Within r2SCAN-D4//ωB97X-D3(BJ), the gas-phase reaction e + Be(OH) → OH⁺ + Be + 2e (remark: not checked against measurements) is found to have an Eth (thermochemical, 0 K) of 17.82 eV.

Within ωB97M-V//ωB97X-D3(BJ), the gas-phase dissociative electron attachment e⁻ + IrCp(CO)(SMe2) → IrCp(SMe2)⁻ + CO (remark: not checked against measurements) is found to have an Eth (thermochemical, 0 K) of 2.23 eV.